Calculated properties

Within DFT-r2SCAN, La6N5F (space group C2/m, no. 12) is found to have a volume of 18.4 Å³ per atom.
SbP2 (space group C2/m, no. 12) was studied in r2SCAN+rVV10, where its field gradient Vzz (Sb) equals -14.8 ×10²¹ V/m², its field gradient's asymmetry (Sb) equals 0.34, its quadrupole coupling size (Sb) equals 194 MHz and its highest NQR line (Sb) equals 56.9 MHz.